{"compound": "Ti-doped t-ZrO2 (P42/nmc, 18.8% Ti on cation sites)", "system": "zero stress, one Zr26Ti6O64 special quasirandom structure (SQS)", "method": "r2SCAN+rVV10", "remark": "not checked against measurements; the tetragonal cell is distorted, and is tetragonal only on average", "shortest cell edge in the pseudocubic setting [Å]": 5.041, "second-longest pseudocubic lattice parameter [Å]": 5.043, "max(apc, bpc, cpc) [Å]": 5.238}
{"compound": "H_i point defect near the interface of a-ZrO2 on a-Al2O3", "system": "within amorphous Al2O3, 2.7 Å off interface 1, attached to 1 O in charge state q = +1, to 1 Al in charge state q = -1", "method": "HSE06 hybrid DFT", "remark": "one site in one model; this method missed its lab check", "effective correlation energy U (negative for negative-U behavior), charge state 0 [eV]": -3.51}
{"compound": "TaN", "space_group": "P-6m2", "system": "free-standing 0.62 nm diameter [0001] nanowire, 8 atoms per repeat, as Ta4N4", "method": "r2SCAN meta-GGA", "remark": "partly reconstructed from the ideal cut; magnetic here, unlike the bulk, perhaps spuriously", "average change in bond distances from the unrelaxed bulk cut to the optimized geometry [%]": 2.4, "maximum wire width measured from nucleus to nucleus [Å]": 4.6}
{"compound": "α-cristobalite SiO2(101) with 4.9 Q³ silanols per nm²", "system": "ordered monolayer of the silanetriol C11H26O4Si (O-H* + R-Si(OH)3 → O-Si(OH)2R* + H2O, R = 11-hydroxyundecyl), 2-molecule cell, 4.9 molecules/nm²", "method": "optB88-vdW on rev-vdW-DF2 geometries", "remark": "not checked against measurements; the silanes aren't cross-linked", "per-molecule reaction energy ΔEr (from the uncoated surface and gaseous reactant, ΔEr < 0 favorable) [eV]": -2.15}
{"compound": "aqueous cleavage of the Si-O bond of Si(OH)2-O in the ring Si(OH)2O(Si(OH)2O)3 (a cluster model of SiO2) by H3PO4", "system": "3 additional explicit water molecules, 1 M etchant, associative pathway, not the lowest path found", "method": "PBE0-D3(BJ)/SMD//B3LYP-D4", "remark": "this method missed its lab check", "Gibbs free energy of activation ΔG‡ at 25 °C for the greatest climb from the reactants or any previously reached minimum [kJ/mol]": 77.5}
{"compound": "clean Cu(111)", "system": "C atom (bonded to N and 2 C; C-N 1.37 Å, C-C 1.40 to 1.41 Å) of intact adsorbed benzotriazole, surface concentration Γ = 1.14 nm⁻²", "method": "RPBE ΔSCF on r2SCAN+rVV10 geometries", "remark": "not checked against measurements", "core-level C 1s binding-energy shift (relative to C bonded to N and 2 C in gaseous benzotriazole, 1.38, 1.40 and 1.41 Å from its heavy neighbours, after adding the adsorbate-free surface's work function) [eV]": -0.73}
{"compound": "normal In-O bond near the amorphous SiO2/amorphous InGaZnO4 interface (model 2)", "system": "0.4 Å into the amorphous SiO2 from interface 1, total charge 0, reaction: among the atoms of In-O + H2, a step that breaks H-H and forms In-H and O-H", "method": "r2SCAN+rVV10", "remark": "one path at one site in one model; not checked against measurements", "reaction energy [eV]": 1.36}
{"compound": "two-atom system of uncharged Ti and Se in free space", "system": "for the lowest-energy unrestricted determinant found", "method": "scalar-relativistic r2SCAN", "number of spin-up minus spin-down electrons with the atoms 0.25 Å apart": 0.00, "number of spin-up minus spin-down electrons with the atoms 0.3 Å apart": 0.00, "number of spin-up minus spin-down electrons with the atoms 0.35 Å apart": 0.00, "number of spin-up minus spin-down electrons with the atoms 0.4 Å apart": 0.00, "number of spin-up minus spin-down electrons with the atoms 0.45 Å apart": 0.00, "number of spin-up minus spin-down electrons with the atoms 0.5 Å apart": 0.00}
{"compound": "amorphous HfO2 with 6.7 OH/nm²", "system": "dimethylbis(methylcyclopentadienyl)hafnium adsorbed on a full inhibitor layer of butanethiol (bound by BuSH + OH* → C4H9S* + H2O; 3.3 per nm²), less one molecule per cell,, slab cell with a surface area of 1.19 nm²", "method": "transition-state theory on optB88-vdW//r2SCAN+rVV10", "remark": "not checked against measurements; one patch of a glass that a learned potential made; with estimated vibrations", "Arrhenius Ea for molecular desorption at 250 °C [eV]": 1.05, "log10(k_des/s⁻¹) for molecular desorption at 150 °C": 5.8, "log10(k_des/s⁻¹) for molecular desorption at 250 °C": 8.2, "log10(k_des/s⁻¹) for molecular desorption at 350 °C": 9.8}
{"compound": "process e⁻ + Mo(CO)5(PH3) → Mo(CO)5⁻ + PH3 (DEA, gas phase)", "method": "B2GP-PLYP-D3(BJ)//ωB97X-D3(BJ)", "remark": "not checked against measurements", "thermodynamic energy threshold E_thr at 0 K [eV]": -0.33}
{"compound": "decomposition of adsorbed Al(CH3)3Cl to adsorbed Al(CH3)2Cl and adsorbed CH3 on Al/Co-terminated CoAl(110)", "method": "optB88-vdW//rev-vdW-DF2", "remark": "the same calculation in rev-vdW-DF2 missed its lab check; no saddle, as the path falls straight to the products; further bonds break past the saddle", "Ea along the proposed path (from the adsorbed reactant) [eV]": 0.42}
{"compound": "decomposition of *CCCCC to *CCCC and *C over γ-TiAl(110) with Al termination", "method": "harmonic transition-state theory on r2SCAN+rVV10//rev-vdW-DF2", "remark": "the same calculation in rev-vdW-DF2 missed its lab check on barriers; the saddle has no imaginary mode on a rigid slab; the slab's lower magnetic state isn't used", "decadic logarithm of the forward rate coefficient in s⁻¹ at 200 °C": -5.9, "decadic logarithm of the forward rate coefficient in s⁻¹ at 300 °C": -2.5, "decadic logarithm of the forward rate coefficient in s⁻¹ at 400 °C": -0.2, "log10 of the reverse rate constant in s⁻¹ at 300 °C, per site at unit coverages": 1.3}
{"compound": "reaction TiCpCl2* + Al(CH3)2Cl2* → Ti(CH3)CpCl2* + Al(CH3)Cl2* on Al-terminated Al3Ti(110)", "method": "rev-vdW-DF2", "remark": "this method puts whole depositions too far uphill", "ΔEr (each adsorbed species calculated separately) [eV]": 0.31}
{"compound": "single Be atom inserted into an amorphous SiCN:H network with 39 at.% H", "system": "charge +2, Fermi level at the gap centre, ⟨lowest-energy site⟩ averaged over the simulation cells", "method": "r2SCAN meta-GGA", "remark": "not checked against measurements; the glass is a bond-switching model; the glass settled further in some cells", "dissolution energy relative to bulk Be [eV]": 2.01, "solution energy relative to an isolated Be atom [eV]": -1.79}
{"compound": "Si(100)-(2×1):H with one H per dimer atom", "system": "etch step H(g) → H (on the site's neighbour Si), with none of the surface's bonds parted (the first reaction of H• near the Si-Si back bond of (*O)(*Si)(*SiH)SiH; O inserted in one of its back bonds), 1.18 nm² slab model", "method": "r2SCAN+rVV10", "remark": "its k-points omit Γ, so the gap may be too wide", "E_HOMO − E_vac of the slab before reaction [eV]": -5.34, "LUMO level of the slab before the etch step (E_vac = 0) [eV]": -3.49}
{"compound": "the reaction Al(N(CH3)2)2(iPr-amd)* → Al(N(CH3)2)2* + iPr-amd* on Al/Ni-terminated NiAl(110)", "system": "iPr-amd: N,N'-diisopropylacetamidinate", "method": "optB88-vdW//rev-vdW-DF2", "remark": "this method puts whole depositions too far uphill", "ΔEr (each adsorbed species calculated separately) [eV]": 0.01}
{"compound": "gas-phase reaction ZrCl4 + H2S → ZrCl3(SH) + HCl", "method": "ωB97M-V//PBE0-D3(BJ)", "remark": "not checked against measurements; the saddle lies below the separated products; the barrier from the reactants' complex may be much higher", "Δ‡H (one step, 298 K, from separated reactants) [kJ/mol]": 65.2, "one-step Gibbs free energy barrier at 298 K and 1 bar relative to the separated reactants [kJ/mol]": 105, "one-step Gibbs free energy barrier at 500 K and 1 bar relative to the separated reactants [kJ/mol]": 132, "one-step Gibbs free energy barrier at 700 K and 1 bar relative to the separated reactants [kJ/mol]": 159}
{"compound": "gas-phase reaction Si(NMe2)3(dmp) → Si(NMe2)3 + dmp", "system": "dmp: 3-dimethylaminopropyl", "method": "PBE0-D3(BJ)", "r(Si-C), leaving ligand, reactant geometry [Å]": 1.872, "r(Si-N), leaving ligand, reactant geometry [Å]": 4.727, "total WMBO to the leaving ligand": 0.83, "reciprocal of the compliance constant of the bond that breaks [N/m]": 281, "QTAIM charge of the leaving ligand in the reactant [e]": -0.71, "electronic dissociation energy to frozen fragments [kJ/mol]": 421}
{"compound": "gaseous RuCl3(NH2)⁺", "system": "doublet, cation of: amidotrichlororuthenium", "method": "ωB97X-D3(BJ)", "maximum Cl–Ru–N valence angle [°]": 111}
{"compound": "Ti on Mo's site beside O on S's site in free-standing monolayer 2H-MoS2", "method": "HSE06 hybrid DFT", "remark": "such sites, shapes and spins missed their lab check", "Bader charge of the O atom in charge state -2 [e]": -1.13}
{"compound": "W", "space_group": "Im-3m", "system": "compressed along the [100] axis, cell otherwise free to relax", "method": "r2SCAN meta-GGA", "compressive true stress σ_true at 10.9% compressive strain [GPa]": 51.6, "compressive true stress σ_true at 12% compressive strain [GPa]": 49.8, "compressive true stress σ_true at 14% compressive strain [GPa]": 36.1}
{"compound": "2-atom Pd cluster on the Ru(0001) surface", "system": "most stable structure located, not reacted with the substrate", "method": "r2SCAN+rVV10", "remark": "this method missed its lab check; this method wrongly makes the bulk metal magnetic", "excess energy per atom relative to the bulk metal [eV]": 0.22}
{"compound": "fourth transition state in the aqueous cleavage of the Si-O bond of Si(OH)3-OSi(OH)3 (a cluster model of SiO2) by acid hydrolysis with H3O⁺", "system": "4 further explicit waters, etchant at 1 mol/L, associative path; at this point: Si-O breaks", "method": "ωB97M-V/SMD//B3LYP-D4", "WBI of the Si–O bond to the leaving group": 0.23, "q_IAO(central Si) [e]": 1.91, "q_IAO(leaving O) [e]": -0.87}
{"compound": "Au", "space_group": "Fm-3m", "system": "free-standing [111] nanowire (d = 0.99 nm), periodic cell containing 31 atoms", "method": "RPBE on rescaled r2SCAN geometries", "remark": "this method missed its lab check on elements' work functions", "work function [eV]": 4.69}